Computed values

Crystal, Space group, System, measured, Method, Result
BaSnS3, "P63/mmc, #194", -, BaSnS3 (monoclinic): density = 4.14 g/cm³ (experimental), DFT-PBEsol, density 4.666 g/cm³; mean distance to the nearest neighbour 2.718 Å; lattice constant a 6.813 Å; lattice constant c 6.236 Å; mean distance from the Sn site to its 6 nearest neighbours 2.546 Å
W2V2S5Te3, Cm, -2.4% biaxial strain in the (100) plane, -, r2SCAN+D3(BJ), lattice constant a 26.18 Å; lattice constant b 3.236 Å; lattice constant c 5.599 Å; density 7.154 g/cm³; mean distance to the nearest neighbour 2.426 Å; shortest distance from Te to its first shell of neighbours 2.680 Å